Simulation summary

compound  symmetry  case  theory  remark  result
Mg3ZrCu4  R-3m  Sc substituting for Zr, 1 in 4  r2SCAN meta-GGA  -  DOS within ~0.4 eV of EF 0.422 states/eV per atom
purple plague (AuAl2)  Fm-3m  Hf substituting for Au, 25% Hf  r2SCAN meta-GGA  doubtful: the k-mesh, or the interpolation on it, may be too coarse  DOS within ~0.4 eV of EF 0.376 states/eV per atom
cubic AuMg3N  Pm-3m  neutral missing N atom, 40-site supercell  HISS  doubtful  DOS within ~0.4 eV of EF 0.282 states/eV per atom
WReTe4  P-1  -  OFR2  -  DOS within ~0.4 eV of EF 0.339 states/eV per atom
trigonal NbTaTi  P3m1  neutral missing Ta atom, 27-site supercell  HSE06 hybrid DFT  -  DOS within ~0.4 eV of EF 1.042 states/eV per atom
tetragonal Zn3GeSb4  I-42m  neutral missing Zn atom (site 1 of 2), 32-site supercell  r2SCAN+SOC  -  DOS within ~0.4 eV of EF 0.442 states/eV per atom
hexagonal Rh6BaSi4  P-6m2  substitutional Pb on the Si site (9-fold site), on 1 of 12 sublattice sites  HSE12s  -  DOS within ~0.4 eV of EF 0.274 states/eV per atom
cubic IrCr3  Pm-3n  -  MS2  -  DOS within ~0.4 eV of EF 1.299 states/eV per atom
L12 Ir3V  -  -  optB86b-vdW  -  DOS within ~0.4 eV of EF 0.677 states/eV per atom
tetragonal Al3Ag5  P-4m2  substitutional Si on the Al site (next to 8 Ag and 4 Al), on 1 of 12 sublattice sites  HSE06 hybrid DFT  -  DOS within ~0.4 eV of EF 0.230 states/eV per atom
cubic BiSnAg  F-43m  -  r2SCAN meta-GGA  -  DOS within ~0.4 eV of EF 0.358 states/eV per atom
Ti3TaAl8  Amm2  -  SCAN+rVV10  -  DOS within ~0.4 eV of EF 0.407 states/eV per atom
In3Ga3N4As2  Cm  neutral In vacancy (next to 1 N), 36-atom cell  vdW-DF2  -  DOS within ~0.4 eV of EF 0.131 states/eV per atom
tetragonal NiCo4Fe5  P4/m  neutral Ni-on-Co antisite, 30-site supercell  SOGGA  -  DOS within ~0.4 eV of EF 0.989 states/eV per atom; spin polarisation near the Fermi level -67.89 %; total spin magnetic moment of the cell 62.77 Bohr magnetons; largest single-site spin moment (m_max) 2.708 Bohr magnetons
trigonal Ga2ZnRh2Mg  P-3m1  -  r2SCAN meta-GGA  -  DOS within ~0.4 eV of EF 0.377 states/eV per atom
rhombohedral Al9Y2Sr  R-3m  neutral missing Al atom (site 1 of 3), 48-site supercell  DFT (PBEsol)  -  DOS within ~0.4 eV of EF 0.450 states/eV per atom
trigonal Al3Cu  P-3m1  substitutional Si on the Al site (site 3 of 7), doped with 8.33% silicon  HISS  doubtful: differences from other cells or methods may come from unequal k-meshes, smearings or other settings  DOS within ~0.4 eV of EF 0.268 states/eV per atom
orthorhombic Pt2Hf3Mg  Pmc21  -  MS1  -  DOS within ~0.4 eV of EF 0.627 states/eV per atom
In  I4/mmm  Ga substituting for In, 1 in 32  DFT-LDA  -  DOS within ~0.4 eV of EF 0.419 states/eV per atom
tetragonal RuMoVTa  P4mm  -  TASK  doubtful: the average over energy may be far from the value at the Fermi level itself, and can even change the other way  DOS within ~0.4 eV of EF 0.495 states/eV per atom
monoclinic Cu5Ag4  Cm  substitutional Pd on the Cu site (site 2 of 5), on 1 of 20 sublattice sites  DFT (PBEsol)  -  DOS within ~0.4 eV of EF 0.299 states/eV per atom
tetragonal CuHf2As4  P-4m2  substitutional Ni on the Cu site, on 1 of 4 sublattice sites  r2SCAN meta-GGA  -  DOS within ~0.4 eV of EF 0.243 states/eV per atom
cubic Ir3Cr  Pm-3m  substitutional Si on the Cr site, on 1 of 8 sublattice sites  DFT (PBEsol)  -  DOS within ~0.4 eV of EF 0.738 states/eV per atom; spin polarisation near the Fermi level 29.99 %; largest single-site spin moment (m_max) 1.666 Bohr magnetons
cubic Co6Sc2B  Fm-3m  neutral Co-on-B antisite, 36-site supercell  HSE06 hybrid DFT  -  DOS within ~0.4 eV of EF 0.303 states/eV per atom; spin polarisation near the Fermi level -10.83 %; total spin magnetic moment of the cell 29.88 Bohr magnetons; largest single-site spin moment (m_max) 2.007 Bohr magnetons
rhombohedral Co5Fe12Ce2  R-3m  neutral missing Fe atom (9-fold site), 38-site supercell  r2SCAN meta-GGA  doubtful  DOS within ~0.4 eV of EF 0.995 states/eV per atom; spin polarisation near the Fermi level -68.09 %; total spin magnetic moment of the cell 72.78 Bohr magnetons; largest single-site spin moment (m_max) 2.867 Bohr magnetons
tetragonal Ni2PdGe2Si  P4mm  neutral missing Pd atom, 24-site supercell  SCAN  -  DOS within ~0.4 eV of EF 0.458 states/eV per atom
ScTaRuIr  F-43m  Zr substituting for Ta, 1 in 8  rMS-RPBEl  -  DOS within ~0.4 eV of EF 0.802 states/eV per atom
rhombohedral AlFeRu2  R-3m  substitutional Hf on the Fe site, on 1 of 8 sublattice sites  rev-vdW-DF2  -  DOS within ~0.4 eV of EF 0.718 states/eV per atom; spin polarisation near the Fermi level 2.37 %; total spin magnetic moment of the cell 3.074 Bohr magnetons; largest single-site spin moment (m_max) 2.633 Bohr magnetons
tetragonal Ru2HfSi2  I4/mmm  -  r2SCAN meta-GGA  -  DOS within ~0.4 eV of EF 0.357 states/eV per atom
orthorhombic VTi7Si8  Pmmm  substitutional Mn on the Ti site (site 5 of 5), on 1 of 14 sublattice sites  HSE06 hybrid DFT  -  DOS within ~0.4 eV of EF 0.403 states/eV per atom; spin polarisation near the Fermi level -1.61 %; total spin magnetic moment of the cell 4.054 Bohr magnetons; largest single-site spin moment (m_max) 3.824 Bohr magnetons
tetragonal NiRhMo2  P4/mmm  -  DFT (PBEsol)  -  DOS within ~0.4 eV of EF 0.893 states/eV per atom
hexagonal WZrN2  P-6m2  -  r2SCAN meta-GGA  -  DOS within ~0.4 eV of EF 0.361 states/eV per atom